Formula & Space group & Case & Method & Remark & Relative energy E$_{rel}$ (reference: Cm ordering) [meV atom⁻¹] \\
\hline
Ag$_{3}$AuSb$_{4}$Te$_{4}$ & P1, #1 & atomic ordering with P1 symmetry & PET-OMat-S (machine-learned potential) & - & 0.156 \\
Ge$_{3}$NiPt$_{2}$Ti$_{2}$Zr & Imm2, #44 & - & r2SCAN & - & -6.046 \\
AlIn$_{3}$Se$_{4}$ & P1, #1 & P1 atomic arrangement with 50% mixed pairs & PBEsol+D3(BJ) & doubtful: it includes the strain energy of another functional's geometry & -6.772 \\
CaMgAg3AuIn2 & R3m & R3m order with 50% unlike pairs & r2SCAN & doubtful: it includes the strain energy of another functional's geometry & -12.73 \\
CaO$_{4}$Zn$_{3}$ & Cm, #8 & P1 atomic arrangement with 46% mixed pairs & vdW-DF & doubtful: a label or description may not fit the structure that was computed & -18.60 \\
HgMgSe$_{2}$ & Cc, #9 & - & PBEsol+D3(BJ) & doubtful: it includes the strain energy of another functional's geometry & 0.948 \\
Nb$_{4}$Ni$_{9}$Ti$_{2}$ & P$\bar{1}$, #2 & - & r2SCAN+rVV10 & doubtful: it includes the strain energy of another functional's geometry & 0.513 \\
Cu$_{2}$LiS$_{3}$SeTa & C2, #5 & - & AM05 & doubtful: it includes the strain energy of another functional's geometry & 1.038 \\
MgZnS2 & Cc & - & HSEsol & doubtful: it includes the strain energy of another functional's geometry & 0.034 \\
GeSe$_{3}$Sn$_{2}$Te & P1, #1 & P1 atomic arrangement with 42% mixed pairs & LDA & doubtful: it includes the strain energy of another functional's geometry & 3.311 \\
Cu2ZnGeS3Te & Cm & P1 order with 50% unlike pairs & PET-OMat-S (machine-learned potential) & - & -0.880 \\
CdInNaS$_{4}$Zn & P1, #1 & P1 atomic arrangement with 80% mixed pairs & r2SCAN & - & 8.175 \\
CdInLiSeTe$_{2}$ & P1, #1 & P1 atomic arrangement with 50% mixed pairs & vdW-DF-cx & doubtful: it includes the strain energy of another functional's geometry & 29.15 \\
BeZnSe2 & Cm & - & PBEsol+D3(BJ) & doubtful: it includes the strain energy of another functional's geometry & 23.52 \\
AlGa$_{3}$In$_{2}$Se$_{6}$ & P1, #1 & atomic ordering with P1 symmetry & HSE06+D3(BJ) & doubtful: it includes the strain energy of another functional's geometry & 1.199 \\
Ba$_{2}$S$_{5}$SnSr$_{2}$ & P1, #1 & P1 atomic arrangement with 50% mixed pairs & vdW-DF2 & doubtful: it includes the strain energy of another functional's geometry & -6.973 \\
AsIn$_{2}$P & Cm, #8 & - & PBEsol & - & 1.179 \\
CdCu$_{2}$Se$_{3}$SnTe & Aem2, #39 & - & PBEsol & - & 0.860 \\
Sn2BiSbTe5 & P1 & P1 order with 67% unlike pairs & LDA & doubtful: it includes the strain energy of another functional's geometry & -0.854 \\
Al$_{2}$GaInN$_{3}$P & Imm2, #44 & - & LDA & doubtful: it includes the strain energy of another functional's geometry & 6.673 \\
Cd$_{4}$SSe$_{2}$Te & P1, #1 & P1 atomic arrangement with 60% mixed pairs & Stillinger-Weber (force field) & - & -2.528 \\
O$_{2}$S$_{2}$Sb$_{4}$SeTe & P$\bar{1}$, #2 & P$\bar{1}$ atomic arrangement with 100% mixed pairs & rev-vdW-DF2 & - & 1.019 \\
Ga4TeS3 & C2/m & P1 order with 44% unlike pairs & rev-vdW-DF2 & - & -12.59 \\
MgCu2In2S5 & P1 & P1 order & HSE06 & doubtful: it includes the strain energy of another functional's geometry & 21.10 \\